Simulation summary

Compound & Symmetry & Method & Net moment [μB per atom] \\
\hline
Na$_2$Fe$_2$OSe$_2$ & I4/mmm & r2SCAN & 0.00 \\
Ga$_2$SbS$_4$ & I4/m & r²SCAN+rVV10 & 0.00 \\